Calculated properties

baddeleyite-type titanium(IV) oxide (No. 14) by DFT-PBEsol (remark: doubtful) → hole mass (harmonic mean over directions) 1.484 m_e [experimental value: TiO2 (anatase, I41/amd): hole mass = 0.8 m_e]
SrCaSn2O6 (No. 121) by DFT-PBE (remark: doubtful) → hole mass (harmonic mean over directions) 1.655 m_e
Mg2PCl (P3m1) by PBE+D3+SOC (remark: doubtful) → hole mass (harmonic mean over directions) 0.464 m_e
Pb2SnZrO6 (No. 123) by DFT-PBE (remark: doubtful) → hole mass (harmonic mean over directions) 0.480 m_e
Li4YTaO6 (No. 5), +0.8% uniaxial strain along [100] by DFT-PBE → hole mass (harmonic mean over directions) 1.740 m_e
cubic dipotassium hexafluoromanganate, on the lattice of Rb2MnF6 by DFT-PBEsol (remark: doubtful) → hole mass (harmonic mean over directions) 8.424 m_e
Al2TaNbO8 (Pnc2), +1.5% biaxial strain in the (100) plane by DFT-PBE → hole mass (harmonic mean over directions) 1.458 m_e
pre-perovskite lead(II) titanate by DFT-PBEsol → hole mass (harmonic mean over directions) 1.143 m_e